- ordered ScRh2In0.5Al0.5 in P4/mmm: PBEsol magnetic moment 0.0 μB/atom
- TbBiO3 in R3c, (11-20) face: r2SCAN (remark: perhaps lowered by a distortion) surface energy 0.9 J/m2
- Zn4Be3Ge3O13 in P-43n: r2SCAN change of the mean refractive index with pressure -0.62 10⁻³ per GPa, largest stress-optic coefficient 5.44 per TPa, largest acousto-optic figure of merit for longitudinal sound 0.55 10⁻¹⁵ s³/kg, largest Brillouin figure n⁷p²/ρv 1.7 10⁻⁹ m² s/kg
- Ba2TbInSe5 in Cmc2_1: r2SCAN+rVV10 (remark: 4f moments left out) magnetic moment 0.0 μB/atom
- Th2SnN2 in I4/mmm: r2SCAN+rVV10 magnetic moment 0.0 μB/atom
- AlGeO2N in Cc: r2SCAN volume 9 Å³/atom
- ScTeS in P-1, temperature: 600, bands: hse06, carriers: holes, doping: 19: strained cells' levels (r2SCAN, without spin-orbit coupling) holes' deformation potential 4.1 eV
- CaLuHf2N4 in R-3m: r2SCAN contrast of the reflectance between polarisations at 633 nm 30 points, mean ε2 of the transitions between bands from 800 to 2500 nm 6.7, mean absorption of a small sphere in water from 700 to 1350 nm 33.9 μm² per μm³, mean absorption of a small sphere in water from 400 to 700 nm 4.9 μm² per μm³
- Cs3In2GaSb12 in C2: r2SCAN volume 42 Å³/atom
- CsBi(CO3)2 in P21: HSE06 with spin-orbit coupling band gap with spin-orbit coupling in HSE06 4.46 eV, spin splitting at the valence edge in HSE06 1 meV, linear coefficient of the valence edge's spin splitting in HSE06 0.04 eV Å, share of Rashba's pattern in the valence edge's spins in HSE06 0.00 %, spin splitting at the conduction edge in HSE06 550 meV, linear coefficient of the conduction edge's spin splitting in HSE06 1.83 eV Å
- disilicon tritelluride in P-31m: r2SCAN+rVV10 magnetic moment 0.0 μB/atom
- ZnBeS2 in I-42d: r2SCAN+rVV10 theoretical least direct gap 3.48 eV